## rhombohedral K2Na2HgAs2 [R-3m]
DFT-LDA results
remark: doubtful
hole mass (harmonic mean over directions): 0.997 m_e

## monoclinic RbLiMgO2 [C2/m]
r2SCAN+D3(BJ)-ATM results
remark: doubtful
hole mass (harmonic mean over directions): 3.337 m_e

## rhombohedral Cd6HgS6Se [R3m]
r2SCAN+rVV10 results
hole mass (harmonic mean over directions): 0.336 m_e

## tetragonal NaTl2NbSe4 [I-42m]
r2SCAN meta-GGA results
remark: doubtful
hole mass (harmonic mean over directions): 0.888 m_e

## cubic Ba2HfPtO6 [Fm-3m]
TASK results
remark: doubtful
hole mass (harmonic mean over directions): 1.990 m_e

## monoclinic TaBiO5 [C2/c]
BLYP results
hole mass (harmonic mean over directions): 2.647 m_e

## rhombohedral Rb2SnTeO6 [R3]
r2SCAN meta-GGA results
remark: doubtful
hole mass (harmonic mean over directions): 6.319 m_e

## tetragonal Cs2Rb2OI2 [I4/mmm]
DFT (PBEsol) results
remark: doubtful
hole mass (harmonic mean over directions): 1.394 m_e

## monoclinic Ac2NTeI [C2/m]
r2SCAN meta-GGA results
hole mass (harmonic mean over directions): 0.913 m_e
highest zone-centre vibration of the computed cell: 447.6 cm⁻¹

## tetragonal RbLi2CuS2 [I4/mmm]
r2SCAN meta-GGA results
hole mass (harmonic mean over directions): 1.149 m_e

## monoclinic Li3H3P2 [Pm]
r2SCAN+D4 results
remark: doubtful
hole mass (harmonic mean over directions): 0.666 m_e

## rhombohedral YZnNS [R-3m]
rVV10 results
hole mass (harmonic mean over directions): 1.440 m_e
shear modulus (Hill average): 12.01 GPa
Young's modulus (Hill average): 33.29 GPa
elastic constant C11: 98.62 GPa
elastic constant C12: 58.45 GPa

## monoclinic Cd2MgBeS2Se2 [Pm]
r2SCAN+D3(BJ) results
hole mass (harmonic mean over directions): 0.512 m_e

## triclinic Se5S3 [P1]
rSCAN results
hole mass (harmonic mean over directions): 0.833 m_e

## MgCd3STe3 [R3m]
DFT-LDA results
hole mass (harmonic mean over directions): 0.188 m_e

## rhombohedral Mg2Cd5Te7 [R3m]
SCAN+rVV10 results
hole mass (harmonic mean over directions): 0.271 m_e

## monoclinic YAgSe2 [P2/m]
DFT-LDA results
hole mass (harmonic mean over directions): 0.282 m_e

## Ba2InRh3O8 [R3m]
r2SCAN meta-GGA results
remark: doubtful
hole mass (harmonic mean over directions): 2.698 m_e

## orthorhombic MgZnSiO4 [Imma]
DFT (PBEsol) results
remark: doubtful
hole mass (harmonic mean over directions): 0.862 m_e

## Li2TlGaSe4 [I-4]
r2SCAN+D4 results
hole mass (harmonic mean over directions): 0.568 m_e

## Cu2ZnI4 [P-42m]
revTPSS results
hole mass (harmonic mean over directions): 0.620 m_e

## Rb3AgI2 [Immm]
DFT (PBEsol) results
hole mass (harmonic mean over directions): 1.741 m_e
shear modulus (Hill average): 4.66 GPa
Young's modulus (Hill average): 12.07 GPa
Poisson's ratio (Hill average): 0.294
longitudinal speed of sound in a polycrystal: 2.113 km/s

## orthorhombic PbHg2ZnS4 [Pmm2]
r2SCAN meta-GGA results
remark: doubtful
hole mass (harmonic mean over directions): 0.708 m_e

## monoclinic HfZrPtSe6 [Cm]
r2SCAN+rVV10 results
hole mass (harmonic mean over directions): 0.487 m_e